Simulation summary

We ran ωB97X-D3(BJ) on the reactant-side complex (gas-phase ligand exchange, TaH3Cl2 + AlH3 → TaH4Cl + AlH2Cl) (S = 0) and found that its Al-Cl distance (bond that the reaction forms) is 4.29 Å and its Al-Cl Mayer bond order (bond that the reaction forms) is 0.00.
We ran HISS + one-dimensional multiphonon theory with HSE06 coupling on Al on Si's site next to Sn on Si's site in diamond cubic Si (Fd-3m) (net spin 1 μB at charge 0 and 0 μB at charge -1) (remark: the pair isn't bound at some charges; from an extrapolated curve; near or past the s-wave limit, so it only shows fast capture; such values missed their lab check badly, and real capture can be far faster) and found that its direct multiphonon capture cross-section at 300 K (hole capture at charge -1) is 1.8e-13 cm².
We ran ωB97X-V on the product complex of the gas-phase ligand exchange MoHCl4 + AlH3 → MoH2Cl3 + AlH2Cl (doublet) and found that its H-H distance (additional bond between the two reactants) is 1.00 Å, its H-H Mayer bond order (additional bond between the two reactants) is 0.38, its total Hirshfeld charge on the first reactant's atoms is -0.13 e and its net spin population on the first reactant's atoms is 1.00.
We ran r²SCAN on an O atom (bonded to 3 In; 3.57 Å from the defect) at interstitial H (charge -1; as H on metal; nearest metals In at 1.8 Å, In at 2.3 Å, Ga at 2.4 Å, Ga at 2.6 Å and Ga at 2.9 Å) in amorphous InGaO_x (In/Ga = 3/1) (remark: such values missed their lab check; a learned potential made the glass; it may ionize in a larger cell; usually not the lowest form at this charge) and found that its quadrupole coupling C_Q of ¹⁷O is 5.04 MHz and its field-gradient asymmetry η is 0.23.
We ran HISS + one-dimensional multiphonon theory with HSE06 coupling on a pair made of an O vacancy and Ti replacing Hf in monoclinic hafnium(IV) oxide (#14) (O site with Hf coordination number 3 and average bond distance 2.08 Å, supercell moment 1 μB for charge +1, 2 μB for charge 0) (remark: a real capture probably passes through an excited state; near or past the s-wave limit, so it only shows fast capture; such values missed their lab check badly, and real capture can be far faster) and found that its direct multiphonon capture cross-section at 300 K (electron capture at charge +1) is 2.1e-14 cm².
When the vapor-phase conversion of GaF3 to Ga(CH3CH(CH3)O)F2 by protonolysis with CH3CH(CH3)OH (byproduct HF) is calculated with collision-limit rate theory on ωB97M-V//ωB97X-D3(BJ) (remark: this method missed its lab check on rates; no saddle was found, and the real rate may be far lower; the pair may be trapped as a complex), the log10 of an upper bound on the rate constant in cm³ molecule⁻¹ s⁻¹ (100 °C, high-pressure limit) is -12.3, the log10 of an upper bound on the rate constant in cm³ molecule⁻¹ s⁻¹ (200 °C, high-pressure limit) is -12.0, the log10 of an upper bound on the rate constant in cm³ molecule⁻¹ s⁻¹ (300 °C, high-pressure limit) is -11.8 and the log10 of an upper bound on the rate constant in cm³ molecule⁻¹ s⁻¹ (400 °C, high-pressure limit) is -11.7.
When the reaction Ru(Me-amd)2(CO)2* → Ru(Me-amd)2(CO)* + CO* on Ru(10-15) precovered with 5.9 Al per nm² (1.69 nm² cell, Me-amd: N,N'-dimethylacetamidinate) is calculated with optB88-vdW//rev-vdW-DF2 (remark: the same calculation in rev-vdW-DF2 missed its lab check on clean surfaces' barriers; only an estimate, as no saddle converged; further bonds break past the saddle), the activation barrier from the adsorbed reactant is 0.39 eV and the energy of the transition state relative to the gas-phase reactant is -3.86 eV.
When a pair made of a H interstitial defect and P replacing Si in alpha-quartz silicon(IV) oxide (#154) (M_tot = 1 μ_B at q = -1, M_tot = 0 μ_B at q = -2, metastable state at q = -1) is calculated with r²SCAN (remark: one charge is never the lowest (negative U); the pair isn't bound at some charges; such energies were too low in their lab check), the vertical emission energy if radiative (electron capture at charge -1) is 0.79 eV, the vertical photoionization energy (electron release from charge -2) is 3.94 eV, the vertical emission energy if radiative (hole capture at charge -2) is 2.66 eV and the vertical photoionization energy (hole release from charge -1) is 5.82 eV.